| formula | space group | system | theory | remark | result |
|---|---|---|---|---|---|
| niobium nitride | - | thin film exposing the (10$\bar{1}$0) face, about 8 Å thick, with Ta for the outermost Nb | PBE | - | calculated bandgap energy 0.00 eV |
| orthorhombic tungsten disilicide | Immm | neutral silicon vacancy, under -0.5% of biaxial strain in the (100) plane, 27-atom cell, Si-rich | PBEsol | - | formation energy E$_{f}$ 2.88 eV |
| rhombohedral GaBP$_{2}$ | R3m | (11$\bar{2}$0)-oriented surface, 3.5 Å film | PET-OMat-S (machine-learned potential) | - | surface energy per unit area 0.46 J m⁻² |
| TiPtSi | Pnma | neutral Si vacancy, 24-atom cell, from the pure elements | PBEsol | - | formation energy E$_{f}$ 3.21 eV |
| hexagonal CaMg$_{14}$Nb | P$\bar{6}$m2 | neutral magnesium vacancy (next to 2 Ca and 10 Mg), 48-atom cell, from the pure elements | PBE | doubtful: it includes the strain energy of another functional's geometry | formation energy E$_{f}$ 0.53 eV |
| monoclinic PbGe$_{2}$SiO$_{8}$ | C2 | nitrogen on the oxygen site (site 4 of 4), 6.25% N | PBE | - | lattice parameter along the a axis 7.120 Å; cell parameter along the b axis 7.151 Å; c 7.760 Å; average distance from the dopant atom to the nearest neighboring atom 1.900 Å; relative change in mean atomic volume 0.556 % |
| monoclinic zirconium trialuminide | C2/m | hafnium on the zirconium site, 1 in 8 | SevenNet-0 (machine-learned potential) | - | substitution energy E$_{sub}$ 0.33 eV |
| orthorhombic HfWO$_{4}$ | Cmmm | (010)-oriented surface, 13.9 Å film | r2SCAN | - | average nearest-neighbor distance ⟨d$_{NN}$⟩ 1.995 Å; slab thickness d between the centres of the outermost atoms 13.03 Å; shortest interatomic distance 1.879 Å |
| cubic HfTiW$_{4}$ | F$\bar{4}$3m | neutral hafnium-on-tungsten antisite, 24-atom cell, from the pure elements | r2SCAN | doubtful: it includes the strain energy of another functional's geometry | formation energy E$_{f}$ 0.75 eV |
| orthorhombic WMoSe$_{4}$ | Pmma | ultrathin sheet, 1 layer | MACE-MPA-0+D3(BJ) (machine-learned potential) | - | cleavage energy 0.49 J m⁻² |
| tetragonal KO$_{4}$I | I4$_{1}$/a | neutral copper interstitial defect, 24-atom cell | PBE | - | total spin moment per cell 0.997 μB; largest single-site spin moment (m$_{max}$) 0.436 μB |
| Ga2TeSe | - | sheet | PBEsol | - | lattice parameter along the a axis 3.902 Å; average nearest-neighbor distance ⟨d$_{NN}$⟩ 2.496 Å; out-of-plane distance between the outermost atoms 4.872 Å; avg. distance from Ga to its 4 NNs 2.531 Å |
| orthorhombic TiNbSi$_{4}$ | Amm2 | (010)-oriented surface, 3.5 Å film | PBEsol | - | average nearest-neighbor distance ⟨d$_{NN}$⟩ 2.462 Å; slab thickness d between the centres of the outermost atoms 3.165 Å; shortest interatomic distance 2.364 Å |
| orthorhombic SnSi$_{2}$CGe$_{2}$ | Imm2 | (100)-oriented surface, 7.2 Å film | LDA | - | work function 4.87 eV |
| rhombohedral NaYbS$_{2}$ | R$\bar{3}$m | (11$\bar{2}$0)-oriented surface, 5.9 Å film | PBE | 4f levels left out | electron affinity (EA) 2.77 eV |
| trigonal Ga$_{6}$N$_{5}$P | P3m1 | oxygen on the nitrogen site (site 2 of 5), 1 in 15 | vdW-DF-C09 | - | density of electronic states g(E) within roughly 0.4 eV on either side of the Fermi level 0.095 states/eV per atom |
| wurtzite boron phosphide | - | (10$\bar{1}$0)-oriented surface, 5.5 Å film | PBE | doubtful: it includes the strain energy of another functional's geometry | surface energy per unit area 1.44 J m⁻² |
| tetragonal HfSn$_{3}$O$_{8}$ | I$\bar{4}$2m | - | HSEsol | doubtful: it includes the strain energy of another functional's geometry | energy relative to the composition-weighted average of HfO$_{2}$ and SnO$_{2}$ in their P42/nmc forms -11.02 meV atom⁻¹ |
| monoclinic TaW$_{6}$ | C2/m | - | PET-MAD-S 1.6 (machine-learned potential) | - | mean atomic volume 16.2 Å³/atom |
| tetragonal InHF$_{2}$ | P4/mmm | neutral hydrogen vacancy, 32-atom cell, from the pure elements | PBE | - | formation energy E$_{f}$ 0.42 eV |
| tetragonal zircon bismuth vanadate | I4$_{1}$/amd | (110)-oriented surface, 10.3 Å film | PBEsol | - | electron affinity (EA) 5.19 eV |
| rhombohedral CdSnS$_{3}$ | R32 | hafnium on the tin site, 1 in 6 | PBE | doubtful: it includes the strain energy of another functional's geometry | substitution energy E$_{sub}$ -3.82 eV |
| hexagonal NbWS$_{2}$Se$_{2}$ | P$\bar{6}$m2 | - | PBE | - | density of electronic states g(E) within roughly 0.4 eV on either side of the Fermi level 0.397 states/eV per atom |
| MnBi | P63/mmc | Sb substituting for Bi, 12.5% Sb | LDA | doubtful | density of electronic states g(E) within roughly 0.4 eV on either side of the Fermi level 0.936 states/eV per atom; spin polarization near E$_{F}$ -32.52 % |